r2SCAN predicts that GaCuNiCa [R3m, no. 160] has a formation energy of -0.34 eV per atom.

r2SCAN gives AlCrGe [P3212, no. 153] a formation energy of -0.04 eV per atom.

r2SCAN+rVV10 predicts that Sn6SbTe3Se2 [C2/m, no. 12] has a formation energy of -0.26 eV per atom.

r2SCAN predicts that BaMg2Cu2 [C2/m] has a formation energy of -0.05 eV per atom.

r2SCAN gives Zn4Au5Ca2 [Immm, no. 71] a formation energy of -0.44 eV per atom.

r2SCAN predicts that zinc metavanadate [P-1, no. 2] has a formation energy of -2.33 eV per atom.

r2SCAN gives Zn6Ni6Mg [Immm, no. 71] a formation energy of -0.17 eV per atom.

r2SCAN gives AlPtCa [Pnma, no. 62] a formation energy of -1.03 eV per atom.

r2SCAN gives AlRbSi [P4/nmm, no. 129] a formation energy of -0.12 eV per atom.

r2SCAN+U+rVV10 predicts that VSr2Cl6 [P21/c, no. 14] has a formation energy of -2.44 eV per atom.

r2SCAN predicts that Al2Ga3Mg2 [P-1, no. 2] has a formation energy of 0.03 eV per atom.

r2SCAN predicts that K2Sn(BO3)2 [R-3m] has a formation energy of -2.30 eV per atom.

r2SCAN gives Mg2YLiS4 [P2/m, no. 10] a formation energy of -1.87 eV per atom.

r2SCAN+rVV10 gives PbAgBr4 [P21/c, no. 14] a formation energy of -0.62 eV per atom.

r2SCAN+rVV10 predicts that EuCs2Cl5 [Pnma, no. 62] has a formation energy of -2.40 eV per atom.

r2SCAN gives AsAtO5 [Cc, no. 9] a formation energy of -0.78 eV per atom.

r2SCAN predicts that BaRu3Sn6 [Cmcm] has a formation energy of -0.31 eV per atom.

r2SCAN+rVV10 gives KPdPS4 [P42/mnm] a formation energy of -0.72 eV per atom.

r2SCAN gives CaYIrGa [Amm2] a formation energy of -0.67 eV per atom.

r2SCAN gives WTiTlO5F [Ima2, no. 46] a formation energy of -2.57 eV per atom.

r2SCAN+U predicts that Ni15O16 [R-3m, no. 166] has a formation energy of -1.11 eV per atom.

r2SCAN+rVV10 gives Mg3SrCl8 [R-3m, no. 166] a formation energy of -2.36 eV per atom.

r2SCAN gives Ca2Rh5Ga2Sb [P4/mbm] a formation energy of -0.68 eV per atom.

r2SCAN predicts that SnZn2La8 [C2/m, no. 12] has a formation energy of -0.30 eV per atom.

r2SCAN gives MgVSn4 [I4/mcm] a formation energy of -0.02 eV per atom.

r2SCAN+rVV10 gives NbCs2BrCl6 [P-1, no. 2] a formation energy of -1.84 eV per atom.

r2SCAN+U predicts that FeCe4O10 [P2/c, no. 13] has a formation energy of -3.17 eV per atom.

r2SCAN+rVV10 predicts that KFrSb3 [Fmmm, no. 69] has a formation energy of -0.44 eV per atom.

r2SCAN+U gives VYF5 [C2/c, no. 15] a formation energy of -3.79 eV per atom.

r2SCAN+rVV10 gives La4PTe3 [R-3m] a formation energy of -1.87 eV per atom.

r2SCAN gives GaCd2Pt [P63/mmc, no. 194] a formation energy of -0.42 eV per atom.

r2SCAN predicts that ordered FeTe0.5Se1.5 [Pm, no. 6] has a formation energy of -0.21 eV per atom.